DFT results

1. am-InGaZnO4, O atom (bonded to 2 In and 1 Ga; 3.42 Å from the defect) at an O vacancy holding two H (charge +2; as one H on metal and a hydroxyl; the missing O was bonded to 1 In and 2 Ga; nearest metals Ga at 1.9 Å, Ga at 2.1 Å, In at 2.3 Å, Zn at 2.9 Å and Zn at 3.1 Å): HSE06 on r2SCAN geometries (remark: such values missed their lab check; a learned potential made the glass; includes a lasting rearrangement of the glass) quadrupole coupling C_Q of ¹⁷O 4.62 MHz